First-principles data

Compound  Space group  Functional  Remark  Highest-frequency Γ mode without LO–TO splitting [1/cm]
Sn4NF4Cl  Cm  rVV10  without LO-TO splitting  644
W3MoS12  P4  PET-MAD-S 1.6 (machine-learned potential)  doubtful: it relaxed to a cell whose proportions differ from the given one's by over 8%; without LO-TO splitting  540